First-principles data

PBEsol gives AlGa4N3O3 (Pmm2, no. 25) a total (electronic + ionic) dielectric constant of 9.4.
PBEsol predicts that Ni2Cu2Al (I4/mmm, no. 139) (under biaxial strain of +1% in the (001) plane) has a lowest optical-branch frequency at the BZ center (negative for an imaginary mode) of 164.9 cm-1.
HSE06 predicts that PbZn4S4Te (R3m, no. 160) has a calculated energy gap of 0.80 eV.
HSE06 gives WCu4Al3 (I4/mmm, no. 139) a calculated energy gap of 0.00 eV.
PET-MAD-S 1.6 (machine-learned potential) gives BaAg2Al (R-3m, no. 166) a G_VRH of 19.02 GPa, a VRH-averaged elastic modulus E of 49.44 GPa, a C11 of 91.01 GPa, a C12 of 38.74 GPa, a C13 of 20.90 GPa and a C33 of 50.34 GPa.
PBEsol gives VSn2S2Se4 (P3m1, no. 156) (with the lattice vectors of TaSn2S2Se4) an electronic DOS in a window of about ±0.2 eV centered on the Fermi energy of 0.480 states/eV per atom, a spin polarisation near the Fermi level of 72.41 % and a max. atomic spin moment m_s of 1.786 μB.
HSE06+D3(BJ) gives Rb2ZrCl6 (R-3, no. 148) (under biaxial strain of +1.2% in the (11-20) plane) a calculated lowest direct band-gap energy E_dir of 4.874 eV, an energy relative to the unstrained structure of 0.798 meV/atom and an average of the two in-plane principal stresses (tension taken as positive) of 0.376 GPa.
HSE06 predicts that SiGeN2O (P1) (+1.5% biaxial strain in the (001) plane, other dimensions held) has a calculated lowest direct band-gap energy E_dir of 5.125 eV, an energy relative to the unstrained structure of 5.227 meV/atom and an average of the two in-plane principal stresses (tension taken as positive) of 4.535 GPa.
optB86b-vdW gives Sn3S2SeTe3 (R3, no. 146) (remark: doubtful: it includes the strain energy of another functional's geometry) an E_form of -0.23 eV atom⁻¹.
PBEsol predicts that CaGe (Cmcm, no. 63) has a bulk modulus B_0 of 51 GPa.
PBEsol gives Cd3HgBe2Te6 (P3m1, no. 156) a bulk modulus B_0 of 45 GPa.
PBE0-1/3 predicts that AcBr2I (Cmcm, no. 63) has a calculated lowest direct band-gap energy E_dir of 5.291 eV.
r2SCAN+SOC gives Ag10InSn (C2/m, no. 12) a volume per atom of 18.1 A^3/atom.
PBEsol gives Ca2MgS3 (P-3m1, no. 164) a calculated lowest direct band-gap energy E_dir of 3.208 eV.
r2SCAN predicts that LaNiGe2Sn (I4mm, no. 107) has a calculated energy gap of 0.00 eV.
LDA gives Li2AlIrO4 (P2/m, no. 10) (under biaxial strain of +2% in the (100) plane) a calculated energy gap of 1.30 eV.
PBEsol predicts that SrAg2Al (R-3m, no. 166) has a volume per atom of 23.9 A^3/atom.
r2SCAN predicts that GaAl2B2N5 (Cm, no. 8) (applied [001]–[010] shear of +5.4%) (remark: without LO-TO splitting) has a top zone-centre optical mode of 1017 cm-1.
PBEsol gives PbSn2ZnTe4 (C2/m, no. 12) (with the lattice vectors of CdSn2ZnTe4) (remark: without LO-TO splitting) a top zone-centre optical mode of 133 cm-1.
PBEsol gives RbAu3Te2 (P-3m1) an E_form of -0.27 eV atom⁻¹.
BEEF-vdW predicts that CsRhTe2 (R-3m, no. 166) has a calculated lowest direct band-gap energy E_dir of 0.622 eV.
HSE06 predicts that Cd2Zn4Se3Te3 (P3m1, no. 156) has a calculated lowest direct band-gap energy E_dir of 0.947 eV.
r2SCAN gives Ga5N4Sb (Imm2, no. 44) a volume per atom of 13.9 A^3/atom.
RPA@r2SCAN predicts that Ti3Fe (Immm, no. 71) has an E_form of -0.12 eV atom⁻¹.
HSEsol gives PbZnS2 (Pmn21, no. 31) (pressure: 4 GPa) a calculated energy gap of 1.54 eV.
HSE12s predicts that Ga4As2BiP (I-4, no. 82) has a calculated lowest direct band-gap energy E_dir of 0.782 eV.
PBEsol predicts that CaHOBr (P63mc) has a volume per atom of 16.8 A^3/atom.
r2SCAN+SOC gives BaYZn (P4/mmm) a volume per atom of 33.4 A^3/atom.
r2SCAN+SOC gives BaCaIr2Ge6 (Amm2, no. 38) (pressure: 12 GPa) an electronic DOS in a window of about ±0.2 eV centered on the Fermi energy of 0.339 states/eV per atom.
PBEsol+SOC predicts that HfAuAgZn (F-43m, no. 216) (with the lattice vectors of HfAuCuZn) has an electronic DOS in a window of about ±0.2 eV centered on the Fermi energy of 0.337 states/eV per atom.
r2SCAN gives Ba2Sr3Pd (Immm, no. 71) (under biaxial strain of -1.6% in the (001) plane) an electronic DOS in a window of about ±0.2 eV centered on the Fermi energy of 0.868 states/eV per atom, an energy relative to the unstrained structure of 2.508 meV/atom and an average of the two in-plane principal stresses (tension taken as positive) of -0.516 GPa.
AM05 predicts that WAs2 (P63/mmc) (remark: without LO-TO splitting) has a top zone-centre optical mode of 338 cm-1.